orthorhombic ordered Sc0.5In0.5N in Pmm2, neutral point defect V_In (site 3 of 3), 24-atom supercell, referenced to the pure elements
functional: MACE-MPA-0 (machine-learned potential)
ΔEf: 2.60 eV

trigonal HfZrCrN3 in P3m1, neutral point defect Cr_Zr, 36-atom supercell, referenced to the pure elements
functional: SevenNet-0 (machine-learned potential)
ΔEf: 2.30 eV

orthorhombic ordered Hf0.25Zr0.25Ti0.5O2 in Pmm2, neutral point defect V_O (site 5 of 8), 24-atom supercell, referenced to the pure elements
functional: PBE
ΔEf: 6.12 eV

Ge5SiN8 in F-43m, neutral Ge vacancy (4-fold site), 28-atom cell, from the pure elements
functional: PBEsol
ΔEf: 8.53 eV

cubic Li2MgSi in P-43m, neutral point defect Si_Mg (next to 8 Li, 2 Mg and 4 Si), 32-atom supercell, referenced to the pure elements
functional: PBEsol
ΔEf: 1.34 eV

trigonal NbWS3Te in P3m1, neutral point defect Cu_i, 24-atom supercell, referenced to the pure elements
functional: LDA
remark: doubtful: it includes the strain energy of another functional's geometry
ΔEf: 0.48 eV

orthorhombic BAlAsSb in Pmm2, neutral point defect Sb_As, 32-atom supercell, referenced to the pure elements
functional: PET-OMAD-S (machine-learned potential)
ΔEf: 0.59 eV

orthorhombic LiAuO in Cmme, neutral point defect V_Li, 24-atom supercell, referenced to the pure elements
functional: PBE
remark: doubtful: it includes the strain energy of another functional's geometry
ΔEf: 3.07 eV

Cd3SSe2 in Cm, neutral Cd vacancy (site 4 of 6), 36-atom cell, from the pure elements
functional: r2SCAN
ΔEf: 3.96 eV

hexagonal MoTaS4 in P-6m2, neutral point defect H_i, 24-atom supercell, referenced to the pure elements
functional: PET-OMat-S (machine-learned potential)
remark: doubtful: it includes the strain energy of another functional's geometry
ΔEf: -0.13 eV

MgZnSe2 in P3m1, neutral Mg vacancy, 36-atom cell, from the pure elements
functional: PET-OMat-S+D3(BJ) (machine-learned potential)
ΔEf: 4.54 eV

trigonal In2GaSb3 in P3m1, neutral point defect V_Sb (next to 4 In), 24-atom supercell, referenced to the pure elements
functional: PET-OMat-S (machine-learned potential)
ΔEf: 1.93 eV

hexagonal Pd6AlBBi in P-6, neutral point defect V_Pd (8-fold site), 27-atom supercell, referenced to the pure elements
functional: MACE-MPA-0 (machine-learned potential)
ΔEf: 0.91 eV

tetragonal WSi2 in I4/mmm, neutral H interstitial, 27-atom cell, W-rich
functional: PET-OMAD-S (machine-learned potential)
ΔEf: 1.17 eV

Li5CuO2S in P4/mmm, neutral S-on-Cu antisite, 36-atom cell, from the pure elements
functional: PET-OMat-S+D3(BJ) (machine-learned potential)
ΔEf: 0.86 eV

hexagonal WP in P-6m2, neutral point defect V_W, 36-atom simulation cell, W-rich chemical potentials
functional: PBE
ΔEf: 0.84 eV